{"compound": "LuNbSe4", "space_group": "P-6m2, #187", "method": "PBE+D3(BJ)", "volume [Å³ per atom]": 23.3}
{"compound": "SnGeSiO6", "space_group": "P2, #3", "method": "CHGNet 0.3.0 (machine-learned potential)", "volume [Å³ per atom]": 17.8}